Task: estimate the DFT (PBEsol) result for CsRbPbCl<sub>6</sub> (F-43m) (remark: doubtful).
Answer: hole eff. mass (directional harmonic avg.) 1.486 mₑ

Task: estimate the PET-MAD-S 1.6 (machine-learned potential) result for chalcopyrite copper gallium telluride (I-42d).
Answer: atomic volume 27.4 Å3/atom

Q: What does r2SCAN meta-GGA give for Ta<sub>3</sub>Nb<sub>5</sub>N<sub>8</sub> (Pm) (under an applied pressure of 4 GPa)?
A: The computed VBM–CBM gap is 0.00 eV.

Q: What does PET-OMat-S (machine-learned potential) give for Ni<sub>2</sub>BiBr (P-4m2) (remark: without LO-TO splitting)?
A: The highest-frequency Γ mode without LO–TO splitting is 220 1/cm.